Simulation summary

With DFT (r2SCAN), we obtain for K2BaMo2O8 (R-3m) a gap slope with pressure of -5.5 meV/GPa, a calculated gap slope with log volume of 0.22 eV, a calculated least direct gap slope with log volume of -0.03 eV and a hydrostatic bulk modulus of 39.2 GPa.
Calculations on CsCeCr2O8 (C2/m) with r2SCAN+U yield a mean Bader basin volume (Cs) of 37.4 Å³, a mean Bader basin volume (Ce) of 18.8 Å³, a mean Bader basin volume (Cr) of 7.4 Å³ and a mean Bader basin volume (O) of 19.0 Å³.
With DFT (r2SCAN), we obtain for Rh₇IrPt₄ (P-3m1, #164) a plasma frequency of 7.21 eV, a rms Fermi velocity of 4.45 ×10⁵ m/s, a resistivity times mean free path of 4.61 ×10⁻¹⁶ Ω m², a lowest plasma frequency of 5.59 eV, a highest plasma frequency of 7.90 eV and a resistivity times mean free path along best axis of 3.88 ×10⁻¹⁶ Ω m².
Calculations on PdAg (Pmmn) with DFT (r2SCAN) yield a nearest neighbours (Pd–Ag) of 2.78 Å.
With r2SCAN+rVV10 shifted to the HSE06 gap, we obtain for C₄H₂Cl₂N₄O₂ (C2/c, #15) an onset of direct absorption at 1 per μm of 3.57 eV, a calculated onset above band gap of 0.07 eV, an onset of direct absorption at 10 per μm of 3.60 eV, a direct absorption at 589 nm of 0.00 per μm and an efficiency of an ideal solar cell 0.5 μm thick by direct absorption of 1.0 %.
With DFT (r2SCAN), we obtain for Sc₄RhIn₃ (P4/mmm, #123) (remark: metallic, and in good metals electrons carry most of the heat) a bulk over shear modulus of 2.04, a longitudinal sound speed of 4.67 km/s, a transverse sound speed of 2.54 km/s, a mean sound speed of 2.84 km/s, a Debye temperature of 306 K and a minimum lattice thermal conductivity of 0.71 W/(m K).
With DFT (r2SCAN), we obtain for YTiAu₄ (P4/mmm, #123) a states at the Fermi level per eV per atom of its element (Y 4d) of 0.33, a states at the Fermi level per eV per atom of its element (Ti 3d) of 1.16 and a states at the Fermi level per eV per atom of its element (Au 5d) of 0.036.
With r2SCAN+rVV10, we obtain for Nb₂TeSe₈ (I422, #97) a states at the Fermi level per eV per atom of its element (Nb 4d) of 0.24, a states at the Fermi level per eV per atom of its element (Te 5s) of 0.001, a states at the Fermi level per eV per atom of its element (Te 5p) of 0.14 and a states at the Fermi level per eV per atom of its element (Se 4p) of 0.065.
Calculations on MgAg₄Al (Amm2, #38) with DFT (r2SCAN) yield a resistivity times mean free path along worst axis of 10.7 ×10⁻¹⁶ Ω m².
Calculations on Ba₂US₆ (P4₂/nmc, #137) with hybrid DFT (HSE06) yield a calculated least direct gap of 2.06 eV.
With r2SCAN+rVV10, we obtain for Ag₄AuTe₅ (I4/m, #87) an interband ε2 (3 eV) of 8.4 and an interband ε2 (5 eV) of 6.4.
With DFT (r2SCAN), we obtain for Ta₄GaSi (P4/mcc, #124) an elastic constant (C11) of 345 GPa, an elastic constant (C12) of 163 GPa, an elastic constant (C13) of 137 GPa, an elastic constant (C33) of 359 GPa, an elastic constant (C44) of 156 GPa and an elastic constant (C66) of 137 GPa.
Calculations on YMg₅Ag (Cmcm, #63) with DFT (r2SCAN) yield a mean Bader basin volume (Y) of 20.2 Å³, a mean Bader basin volume (Mg) of 18.5 Å³ and a mean Bader basin volume (Ag) of 46.7 Å³.
Calculations on LaMn₄Sn₆ (I-42m, #121) with DFT (r2SCAN) yield an energy of formation of -0.15 eV/atom.
Calculations on C₁₆H₈Cl₂CuN₂O₄ (P2₁, #4) with r2SCAN+rVV10 yield a nearest neighbours (H–C) of 1.08 Å, a nearest neighbours (C–O) of 1.23 Å, a nearest neighbours (N–C) of 1.34 Å, a nearest neighbours (C–C) of 1.38 Å, a nearest neighbours (C–Cl) of 1.73 Å and a nearest neighbours (Cu–O) of 1.91 Å.
Calculations on La₃Ni₂Pt₂Ge₄ (Immm, #71) with DFT (r2SCAN) yield an energy of formation of -0.97 eV/atom.